Au4Ga3InY2 (P-4m2) by DFT (r2SCAN) -> volume 20.4 Å³/atom
Al12CoMn (Amm2) by DFT (r2SCAN) -> volume 14.8 Å³/atom
F2O4V3 (P2_1) by r2SCAN+U -> volume 10.6 Å³/atom
La4CoIr (Cmmm) by DFT (r2SCAN) -> volume 32.2 Å³/atom
MgZr6Bi2 (P-62m) by DFT (r2SCAN) -> volume 23.5 Å³/atom
S6SrY5 (C2/m) by DFT (r2SCAN) -> volume 21.9 Å³/atom
RbTlMnSe2 (C2/m) by r2SCAN+rVV10 -> volume 31.2 Å³/atom
FeGe2La6 (P-62m) by DFT (r2SCAN) -> volume 28.8 Å³/atom
Hg2SbTl6 (P-62m) by DFT (r2SCAN) -> volume 30.7 Å³/atom
CoY4Zn3 (P4/mmm) by DFT (r2SCAN) -> volume 21.9 Å³/atom
As2CoMn (P-3m1) by DFT (r2SCAN) -> volume 15.4 Å³/atom
Na2O4RhTl (P2/m) by DFT (r2SCAN) -> volume 12.1 Å³/atom
Ca4NpN4 (C2/m) by DFT (r2SCAN) -> volume 16.9 Å³/atom
TaNiB3 (Cmcm) by DFT (r2SCAN) -> volume 8.8 Å³/atom
B4CaCo4La (P4/mmm) by DFT (r2SCAN) -> volume 12.8 Å³/atom
CdCl6MnTl2 (R-3) by r2SCAN+U+rVV10 -> volume 25.8 Å³/atom
GeLa3P (Pmmn) by r2SCAN+rVV10 -> volume 29.4 Å³/atom
Ga5Ge (Cmmm) by DFT (r2SCAN) -> volume 18.1 Å³/atom
BiHgLi (F-43m) by r2SCAN+rVV10 -> volume 25.9 Å³/atom
BrCl3PdRb2 (Amm2) by r2SCAN+rVV10 -> volume 32.3 Å³/atom
FrLi3Cl4 (Cmcm) by DFT (r2SCAN) -> volume 23.3 Å³/atom
Cl2Sn3Te2 (C2/m) by r2SCAN+rVV10 -> volume 31.2 Å³/atom
K4PbSe6Si2 (C2) by r2SCAN+rVV10 -> volume 29.3 Å³/atom
Pd5Se4 (P2_1/c) by DFT (r2SCAN) -> volume 18.8 Å³/atom
Li6SeO6 (R-3) by DFT (r2SCAN) -> volume 8.8 Å³/atom
I2N2Sn (C2/m) by r2SCAN+rVV10 -> volume 34.2 Å³/atom
Br2CTi2 (R-3m) by r2SCAN+rVV10 -> volume 17.2 Å³/atom
Y2Fe2Rh3B4 (Fmmm) by DFT (r2SCAN) -> volume 13.2 Å³/atom
AlAuTe2 (I-42m) by r2SCAN+rVV10 -> volume 31.1 Å³/atom
Ag5Au6Ga (Cmmm) by DFT (r2SCAN) -> volume 17.2 Å³/atom
Sc6Fe2Pt (Immm) by DFT (r2SCAN) -> volume 19.5 Å³/atom
NiTbZn (P-62m) by DFT (r2SCAN) -> volume 17.6 Å³/atom